Simulation summary

formula, symmetry, case, theory, DOS within ~0.2 eV of E_F [states/eV per atom]
Au, Fm-3m, "(001) surface, 8.3 Å film", revPBE+D3(BJ), 0.291
tetragonal C2TaV, P4/mmm, "(110)-oriented surface, 10.9 Å thick layer", PBEsol, 0.528